Calculated properties

A magnesium-on-silver substitution in Al5Ag2Sr (space group Immm, No. 71) (1 of 8 replaced) was studied in HSE06, where its density of states within about 0.4 eV of the Fermi energy equals 0.263 states/eV per atom.
Neutral antisite sulfur on the palladium sublattice (6-fold site) in Pd3S4 (space group Fd-3m, No. 227) (56 atoms/cell) was studied in r2SCAN+rVV10, where its density of states within about 0.4 eV of the Fermi energy equals 0.435 states/eV per atom.
Y5AgCu2 (space group I4/mcm) was studied in OFR2, where its density of states within about 0.4 eV of the Fermi energy equals 1.197 states/eV per atom.
The neutral nitrogen self-interstitial in Ti4ZrHfN6 (space group P3m1, No. 156) (48 atoms/cell) was studied in r2SCAN, where its density of states within about 0.4 eV of the Fermi energy equals 0.367 states/eV per atom.